Simulation summary

## trigonal BiCaTlCl6 (P-31c)
r2SCAN+rVV10 results
mean Bader charge (Tl): 0.79 e
mean Bader charge (Ca): 1.60 e
mean Bader charge (Bi): 1.76 e
mean Bader charge (Cl): -0.69 e

## tetragonal CuNi12Ge3 (P4/mmm)
DFT (r2SCAN) results
mean Bader charge (Ni): -0.06 e
mean Bader charge (Cu): 0.04 e
mean Bader charge (Ge): 0.22 e

## AlB2-type Ga2Ba
DFT (r2SCAN) results
field gradient Vzz (Ba): -5.25 ×10²¹ V/m²
field gradient's asymmetry (Ba): 0.00
quadrupole coupling size (Ba): 30.0 MHz
highest NQR line (Ba): 15.0 MHz
field gradient Vzz (Ga): 3.48 ×10²¹ V/m²
field gradient's asymmetry (Ga): 0.00

## cubic Cd23Th6 (Fm-3m)
DFT (r2SCAN) results
site moments (Th): 0.17 μB

## tetragonal CuLaSbO (P4/nmm)
DFT (r2SCAN) results
electrons per atom (filled shells, La 5d): 1.4
band centre from the Fermi level (filled shells, La 5d): -3.95 eV
electrons per atom (filled shells, La 4f): 0.2
band centre from the Fermi level (filled shells, La 4f): -3.02 eV
electrons per atom (filled shells, Cu 3d): 9.7
band centre from the Fermi level (filled shells, Cu 3d): -2.82 eV

## orthorhombic Ga2RhHf (Cmcm)
DFT (r2SCAN) results
states at Fermi level with spin-orbit coupling: 0.39 per eV per atom

## hexagonal BiZrHfAs (P-6m2)
DFT (r2SCAN) results
absorption of a small sphere in water (400 to 700 nm): 11 μm²/μm³
absorption of a small sphere in water (700 to 1350 nm): 6.1 μm²/μm³

## EuB3O6 (C2/c)
DFT (r2SCAN) results
magnetisation: 0.70 T

## triclinic C6H12MnO14P2 (P-1)
r2SCAN+U+rVV10 shifted to the HSE06 gap results
refractive index at 589 nm (at 36° from c): 1.53
refractive index at 589 nm (at 42° from a): 1.62
refractive index at 589 nm (at 19° from b): 1.79

## SrCa4Pd2 (P21/m)
DFT (r2SCAN) results
resistivity times mean free path along worst axis: 35.8 ×10⁻¹⁶ Ω m²

## Mg2Au4AlSn (R-3m)
DFT (r2SCAN) results
interband ε2 (3 eV): 7.3
interband ε2 (5 eV): 3.4

## orthorhombic CrMg3H7 (Cmcm)
DFT (r2SCAN) results
states at the Fermi level: 0.052 per eV per atom